Computed values

compound & space group & method & ΔE$_f$ [eV atom⁻¹] \\
\hline
Ca$_2$Zn$_2$Ga & C2/m & r²SCAN & -0.39 \\
Fr2AmO4 & I4/mmm & r²SCAN & -2.06 \\
HfCoNiCu & Pmmm & r²SCAN & -0.21 \\
LiAg$_2$NpSe$_4$ & P2/m & r²SCAN & -0.87 \\
Li$_3$Tl$_3$MnCl$_8$ & R-3m & r²SCAN+U+rVV10 & -1.58 \\
Sr$_2$Pt$_5$Ag$_5$ & Pmmm & r²SCAN & -0.42 \\
Rb$_3$Tm$_3$NpS$_8$ & R-3m & r²SCAN+rVV10 & -2.12 \\
RbNbCl$_6$ & C2/c & r²SCAN+rVV10 & -1.83 \\